Q: What does DFT (r2SCAN) give for Cl_O in amorphous In-Ga-Zn-O (In:Ga:Zn = 4:2:3) (at an O site originally bonded to In at 2.05 Å, In at 2.10 Å, In at 2.11 Å, Fermi level at the conduction band minimum, against ½Cl2 and ½O2) (remark: a learned potential made the glass; not checked against measurements; one site in one model; in a larger cell the conduction band may take its electrons; includes a lasting rearrangement of the glass)?
A: The defect formation energy E^f[X^q] for q = -1 is 3.36 eV.

Q: What does hybrid DFT (HSE06) give for the Cl-for-O substitution in amorphous In-Zn oxide with 1 In to every 5 Zn (at an O site originally bonded to Zn at 1.94 Å, Zn at 1.94 Å, Zn at 2.03 Å, Zn at 2.14 Å, Fermi level at the conduction band minimum, against ½Cl2 and ½O2) (remark: a learned potential made the glass; not checked against measurements; one site in one model)?
A: The defect formation energy E^f[X^q] for q = +1 is 0.79 eV.

Q: What does hybrid DFT (HSE06) give for an O vacancy holding one H in amorphous In-Ga-Zn oxide (In:Ga:Zn = 1:1:2) (mean over 3 sites with 1 In + 2 Zn around the site, Fermi level at the conduction band minimum, against ½O2 and ½H2) (remark: a learned potential made the glass; not checked against measurements; some of its traps are shallow in r2SCAN, and may ionise in a larger cell)?
A: The defect formation energy E^f[X^q] for q = -1 is 3.55 eV.

Q: What does rev-vdW-DF2 give for cyclic C(CH$_2$CH$_3$)CH$_2$CH$_2$CHCH adsorbed on the Ru(10$\bar{1}$1) surface (remark: this method missed its lab check)?
A: The formation energy ΔE$_f$ with respect to gaseous CH$_4$ and H$_2$ is 4.16 eV.

Task: estimate the r²SCAN+rVV10//rev-vdW-DF2 result for NH on Si-terminated tetragonal MoSi$_2$(112) with 9.7 preadsorbed N atoms per nm² (1.24 nm² cell) (remark: the same calculation in rev-vdW-DF2 missed its lab check on clean surfaces; the surface itself rearranges; the layer has a lower arrangement that the search missed; may include a further rebuilding of the surface).
Answer: formation energy ΔE$_f$ with respect to gaseous NH$_3$ and H$_2$ -1.31 eV and change in adsorption energy relative to the clean surface (positive = weaker binding) -0.71 eV

Task: estimate the optB88-vdW//rev-vdW-DF2 result for SiOC(CH3)(CHC(CH3)(O)) adsorbed on Si-terminated MnP-type RhSi(011) (axes b < a < c) (remark: the same calculation in rev-vdW-DF2 missed its lab check).
Answer: formation energy referenced to gas-phase CH$_4$, H$_2$O, SiH$_4$ and H$_2$ 2.80 eV

Q: What does HISS give for interstitial O in amorphous In-Ga-Zn oxide (In:Ga:Zn = 4:1:1) (at a site where it rests at charge 0 as a peroxide ion, with O bonded to Zn at 2.04 Å, In at 2.20 Å, In at 2.46 Å, and O bonded to In at 2.10 Å, In at 2.35 Å, Fermi level at the conduction band minimum, against ½O2) (remark: a learned potential made the glass; not checked against measurements, and a related check on crystals missed; one site in one model)?
A: The defect formation energy E^f[X^q] for q = 0 is 1.02 eV and the defect formation energy E^f[X^q] for q = -2 is -1.36 eV.

Q: What does HSE06 (relaxed in HSE06) give for F_O in a-InGaZnO$_4$ (at an O site originally bonded to Ga at 1.89 Å, Zn at 2.07 Å, In at 2.13 Å, Zn at 2.15 Å, Fermi level at the conduction band minimum, against ½F2 and ½O2) (remark: a learned potential made the glass; not checked against measurements; one site in one model; includes a lasting rearrangement of the glass)?
A: The defect formation energy E^f[X^q] for q = -1 is 0.15 eV.

Task: estimate the RPBE//rev-vdW-DF2 result for adsorbed CCC on Al-terminated Al$_3$Ti(110) (remark: the same calculation in rev-vdW-DF2 missed its lab check).
Answer: formation energy ΔE$_f$ with respect to gaseous CH$_4$ and H$_2$ 5.04 eV

Task: estimate the hybrid DFT (HSE06) result for V_Si near the interface of SiO$_2$ on the polar faces of 4H-SiC (6.4 Å into the 4H-SiC from interface 2, the C face, (000-1), of 4H-SiC against SiO2, at a site bonded to 4 C, Fermi level at the VBM of 4H-SiC, against Si) (remark: one site in one model; the defect moves or rebonds away from this site; a broken-symmetry spin state; not checked against measurements).
Answer: E^f (q = 0) 7.45 eV

Task: estimate the optB88-vdW//rev-vdW-DF2 result for SiH$_3$SiH$_2$/ScSi(010) (Sc/Si-terminated, axis convention c < a < b) (remark: the same calculation in rev-vdW-DF2 missed its lab check).
Answer: formation energy ΔE$_f$ with respect to gaseous SiH$_4$ and H$_2$ -1.72 eV

Task: estimate the rev-vdW-DF2 result for the CH$_2$C/Mo(321) adsorption system (remark: this method missed its lab check).
Answer: formation energy ΔE$_f$ with respect to gaseous CH$_4$ and H$_2$ 1.07 eV